We ran r2SCAN+SOC on a substitutional N impurity at the C site (next to 2 Ta and 4 Ti) in Ti$_{5}$Ta$_{3}$C$_{4}$ in Cm (1-in-8 replacement) and found that its electronic DOS in a window of about ±0.4 eV centered on the Fermi energy is 0.611 states/eV per atom. When the neutral Te self-interstitial in CaLa$_{4}$Te$_{5}$ in I4/m (supercell size: 30 atoms) is calculated with HSE12, the electronic DOS in a window of about ±0.4 eV centered on the Fermi energy is 0.382 states/eV per atom. When a neutral Nb interstitial in NiNbGe2 in P4/nmm (32-atom cell) is calculated with PBEsol (remark: doubtful: the average over energy may be far from the value at the Fermi level itself, and can even change the other way), the electronic DOS in a window of about ±0.4 eV centered on the Fermi energy is 0.555 states/eV per atom. We ran PBEsol on In$_{9}$GaSn$_{2}$ in Pmmm (remark: doubtful: the k-mesh, or the interpolation on it, may be too coarse) and found that its electronic DOS in a window of about ±0.4 eV centered on the Fermi energy is 0.398 states/eV per atom.